Simulation summary

4H-SiC [P6_3mc], Sc_Si–F_i complex, 4H polytype, charge +1, spin 1/2, on the quasi-cubic site of Si, about Cs symmetry, nucleus: C with 3 Si at 1.82 to 1.85 Å and 1 Sc at 2.06 Å, 3.69 Å from the atom with the most spin, mean of 2 alike by DD-PBE0 on HSE06 geometries → isotropic ¹³C hyperfine coupling a 2.15 MHz, axial ¹³C hyperfine coupling b (A∥ = a + 2b) 3.93 MHz, net spin on the atom (in its Voronoi cell) 0.036 electrons
diamond (C), Al_C–Mg_C complex, charge +1, spin 1, about C3v symmetry, nucleus: C with 4 C at 1.53 to 1.55 Å, 2.38 Å from the atom with the most spin, mean of 3 alike by r2SCAN on HSE06 geometries (remark: in a test radical the isotropic part was over 25% off the all-electron value) → isotropic ¹³C hyperfine coupling a 12.4 MHz, axial ¹³C hyperfine coupling b (A∥ = a + 2b) 2.32 MHz